DFT results

We ran r2SCAN+rVV10 on CaInPuBr₆ in P3̄1c, #163 and found that its splitting between the top valence band and the next same-spin band is 0.00 eV and its energy separation between the spin-up and spin-down valence-band maxima is 0.29 eV.
When KYb(SO₄)₂ in P1̄, #2 is calculated with r2SCAN meta-GGA, the splitting between the top valence band and the next same-spin band is 0.08 eV and the energy separation between the spin-up and spin-down valence-band maxima is 0.03 eV.